Simulation summary

Compound	Case	Method	Remark	N 1s CLS relative to N coordinated to 3 H in an isolated NH3 molecule [eV]
α-quartz SiO2(0001) surface at a geminal hydroxyl coverage of 9.7 nm⁻²	N atom (in NH; bonded to H, and to O and Si of the surface) of reacted NH (turned into H2NO (with OH from the slab, on Si)), surface coverage 0.70 nm⁻²	HSE06 ΔSCF on r²SCAN+rVV10 geometries	not checked against measurements; other products may be lower	0.29